zinc-blende gallium(III) arsenide, N dopant on an As site, defect charge 0, local symmetry Td by RPBE at r2SCAN's lattice => average distance between the defect N and its 4 neighbouring Ga atoms in a supercell of 64 lattice sites sampled at a single k-point 2.082 Å